{"formula": "TiSnSe4", "sg": "P3m1", "case": "Bi substituting for Ti, 1 in 4", "xc": "PBE+D3(BJ)", "a-axis lattice constant [Å]": 3.788, "cell parameter along the c axis [Å]": 11.70, "mean dopant–neighbour distance over the 6 closest atoms [Å]": 2.822, "relative variation of the volume per atom [%]": 2.973}
{"formula": "Pd6GeSi2", "sg": "P3", "case": "neutral Si vacancy (site 1 of 2), 27-atom cell, from the pure elements", "xc": "PBE", "formation energy [eV]": 2.62}
{"formula": "wurtzite InN", "sg": "P63mc", "case": "(11-20) surface, 5.3 Å film", "xc": "LDA", "calculated bandgap energy [eV]": 0.40, "expt.": "bulk InN (wurtzite, P63mc): band gap 0.7 eV (298 K, approximate)"}
{"formula": "Os", "sg": "P63/mmc", "case": "neutral H interstitial, 36-atom cell, from the pure elements", "xc": "PET-MAD-S 1.6 (machine-learned potential)", "formation energy [eV]": 1.11}
{"formula": "CuZnO2", "sg": "P3m1", "case": "Cl substituting for O (site 2 of 6), 1 in 18", "xc": "LDA", "average DOS within approximately ±0.4 eV of the Fermi level [states/eV per atom]": 0.631}
{"formula": "ZrAg", "sg": "R-3m", "case": "neutral Ag-on-Zr antisite defect (Ag_{Zr}), 32-atom cell, Zr-rich growth conditions", "xc": "PBEsol", "formation energy [eV]": -0.14}
{"formula": "TiRuO3", "sg": "R3c", "xc": "r2SCAN", "density ρ [g cm⁻³]": 6.367, "average distance from each atom to its closest neighbor [Å]": 1.962, "a-axis lattice constant [Å]": 4.880, "cell parameter along the c axis [Å]": 14.94, "mean interatomic distance between titanium and its 6 nearest neighbouring atoms [Å]": 2.024}
{"formula": "Ta5In3", "sg": "Im-3m", "xc": "PBE", "remark": "doubtful: it includes the strain energy of another functional's geometry", "enthalpy of mixing ΔH_mix with respect to pure Im-3m tantalum and Im-3m indium [meV/atom]": 367.8}
{"formula": "Sn2Ge3S2Te3", "sg": "Cm", "xc": "HSE06@PBE", "calculated direct gap E_g,dir [eV]": 0.413}
{"formula": "PdPt", "case": "slab cut parallel to the (101) plane, ≈11-Å-thick layer, film plane {111} in the underlying cubic frame, outermost Pd exchanged for Ni", "xc": "PBE", "WF [eV]": 5.31}
{"formula": "Sr2MgH6", "sg": "P-3m1", "case": "neutral Li interstitial, 27-atom cell", "xc": "SCAN", "remark": "doubtful", "total spin moment per cell [Bohr magnetons]": 0.256, "largest local spin magnetic moment μ_spin [Bohr magnetons]": 0.009}
{"formula": "NbSiC2", "sg": "R3m", "case": "neutral Si-on-C antisite defect (Si_{C}) (next to 3 Nb and 1 Si), periodic cell with 28 atoms", "xc": "PBEsol", "average DOS within approximately ±0.4 eV of the Fermi level [states/eV per atom]": 0.376}
{"formula": "In2GaP2Sb", "sg": "P3m1", "xc": "PBEsol", "a-axis lattice constant [Å]": 4.195, "cell parameter along the c axis [Å]": 10.40}
{"formula": "LiYGa4", "sg": "P-6m2", "case": "neutral Y-on-Ga antisite defect (Y_{Ga}) (7-fold site), periodic cell with 36 atoms", "xc": "LDA", "average DOS within approximately ±0.4 eV of the Fermi level [states/eV per atom]": 0.278}
{"formula": "alpha-tungstic oxide", "sg": "P4/ncc", "case": "(100) face, t_film = 10.5 Å", "xc": "PBEsol", "ionization potential (IP) [eV]": 8.62}
{"formula": "ScSb3Te6", "sg": "Cm", "case": "neutral Te vacancy defect (Vac_{Te}) (site 4 of 6), 30 atoms per supercell, pure elements as reference", "xc": "PET-OMat-S+D3(BJ) (machine-learned potential)", "formation energy [eV]": 1.36}
{"formula": "L12 TiPt3", "sg": "Pm-3m", "xc": "PET-OMat-S (machine-learned potential)", "E_f [eV per atom]": -0.86}
{"formula": "Ga2AlSbAs2", "sg": "Imm2", "case": "(100) face, t_film = 8.3 Å", "xc": "PBEsol", "average distance from each atom to its closest neighbor [Å]": 2.486, "film thickness (nucleus to nucleus) [Å]": 6.828, "shortest interatomic distance [Å]": 2.433}
{"formula": "WMoO4", "sg": "Cm", "xc": "PBE+D3(BJ)", "cell volume per atom [Å3/atom]": 11.5}
{"formula": "berndtite (tin(IV) sulfide)", "sg": "P-3m1", "case": "Al on the Sn site (Al_{Sn}), 1-in-9 doping, with -1.2% equibiaxial strain parallel to (0001)", "xc": "PBE+D3(BJ)", "energy of substitution [eV]": -0.48}
{"formula": "orthorhombic tantalum nickel selenide", "case": "free-standing 2D crystal, N = 2 layers", "xc": "PBE+D3(BJ)", "cleavage energy [J/m2]": 0.52}
{"formula": "SnGeSiN4", "sg": "Pm", "case": "Bi on the Ge site (Bi_{Ge}) (site 2 of 2), sublattice concentration 1/4", "xc": "PBEsol", "energy of substitution [eV]": 3.15}
{"formula": "B2 AgSc", "sg": "Pm-3m", "xc": "WC", "average DOS within approximately ±0.2 eV of the Fermi level [states/eV per atom]": 0.837, "⟨v_F⟩ [10⁵ m/s]": 4.393}
{"formula": "TaRu2Al", "sg": "P4/mmm", "case": "(110) surface, 4.4 Å film", "xc": "r2SCAN", "WF [eV]": 4.66}